Computed values

MnNi in R3̄m; hybrid DFT (HSE06); density of states within about 0.2 eV of the Fermi level: 0.335 states/eV per atom; spin polarisation near the Fermi level: -29.26 %; largest spin moment on one atom: 4.046 μB
SnGeSi₄ in Imm2, pressurized to 1 GPa; DFT (PBEsol); volume: 22.3 Å³ per atom
Sr2Mg3Ga in R-3m; PET-OMat-S (machine-learned potential); volume: 29.1 Å³ per atom
In₆Ir in P4/mmm, biaxially strained by -3% in the (001) plane, cell otherwise fixed; PET-OMAD-S (machine-learned potential); lowest optical phonon at the zone centre (negative if imaginary): 35.49 cm⁻¹
Rb2KAu3Bi2 in R-3m; HSE12s; elastic Debye temperature: 88.98 K
ordered Ta₀.₇₅Nb₀.₂₅Cr₂ in P4̄m2; MS-PBEl; volume: 13.5 Å³ per atom
Cu2CrInO4 in C2/m; DFT (r2SCAN) (remark: not the ground state); formation energy: -1.49 eV per atom
PbHfS₃Te in P3m1, fixed HfSnS₃Te cell; rVV10 (remark: without LO-TO splitting); highest zone-center phonon frequency: 305 cm⁻¹
ordered Hf₀.₇₅Zr₀.₂₅O₂ in C2/m; DFT (PBEsol); calculated band gap: 3.74 eV
InCa₃N in Pm3̄m; SevenNet-l3i5 (machine-learned potential); shear modulus (Hill average): 29.54 GPa; Young's modulus (Hill average): 74.48 GPa; elastic constant C11: 92.25 GPa; elastic constant C12: 31.72 GPa; elastic constant C44: 29.06 GPa; Poisson's ratio (Hill average): 0.261
VHfB₂ in Amm2; PET-OMAD-S (machine-learned potential); shear modulus (Hill average): 167.7 GPa; Young's modulus (Hill average): 396.7 GPa; Poisson's ratio (Hill average): 0.183; longitudinal speed of sound in a polycrystal: 6.695 km/s; transverse speed of sound in a polycrystal: 4.171 km/s; elastic Debye temperature: 618.8 K
Ga₃Ba₂Si in P6̄m2; DFT (PBEsol); elastic constant C33: 77.83 GPa; elastic constant C44: 33.35 GPa; Drude plasma energy (mean over directions): 3.220 eV; Drude plasma energy (in the basal plane): 3.848 eV; resistivity times mean free path, ρλ (mean over directions): 22.17 10⁻¹⁶ Ω m²; resistivity times mean free path, ρλ (in the basal plane): 15.65 10⁻¹⁶ Ω m²